DFT results

C substituting for Si at the (131) twin boundary in C54 TiSi2, one solute atom per 0.73 nm², with a the shortest axis and c the longest
functional: r2SCAN
remark: not checked against measurements
free-surface segregation energy from its most stable form, off the lattice sites beside an empty Si site, in bulk TiSi2 (negative if bound) (solute at its most stable site on either fracture surface): -1.82 eV